Simulation summary

Crystal & Space group & Method & Mean atomic volume [A^3/atom] \\
\hline
MoCo$_{3}$Si$_{5}$ & No. 156 & r2SCAN+rVV10 & 13.0 \\